| Compound | Space group | Theory | Remark | Energy of mixing from Mg2TaN3 and Mg2NbN3 in the C2/m structure [meV/atom] |
|---|---|---|---|---|
| Mg$_{4}$TaNbN$_{6}$ | C2 | r2SCAN+D3(BJ)-ATM | doubtful: the cell and its end members may not have kept one structure | 0.393 |